First-principles data

We ran ωB97M-V/SMD//B3LYP-D4 on the second intermediate in the aqueous cleavage of the Hf-N bond of Hf(NH2)3-NHHf(NH2)3 (a cluster model of a nitrogen-rich nitride of Hf) by H3PO4 (3 further explicit waters, etchant at 1 mol/L, a path on which the metal first binds the new group; at this point: with the bond whole and a new group other than water on the metal) and found that its Hf–N(leaving group) Wiberg bond index is 0.49, its central Hf atomic charge (IAO) is 1.54 e and its leaving N atom charge (IAO) is -0.94 e.